Computed values

CaCu2P2 [I4/mmm] | r2SCAN meta-GGA | interband ε2 (0.5 eV) 7.1 | interband ε2 (0.75 eV) 4.8 | interband ε2 (1 eV) 7.9 | interband ε2 (1.25 eV) 8.1 | interband ε2 (1.5 eV) 10 | interband ε2 (2 eV) 14
Mg8AgAu2 [C2/m] | r2SCAN meta-GGA | interband ε2 (0.5 eV) 135 | interband ε2 (0.75 eV) 76 | interband ε2 (1 eV) 50 | interband ε2 (1.25 eV) 35 | interband ε2 (1.5 eV) 25 | interband ε2 (2 eV) 13
CaY4Pd5 [P4/mmm] | r2SCAN meta-GGA | interband ε2 (3 eV) 5.3 | interband ε2 (5 eV) 9.3
Pd4Cu3Al2 [P-3m1] | r2SCAN meta-GGA | interband ε2 (3 eV) 6.9 | interband ε2 (5 eV) 6.1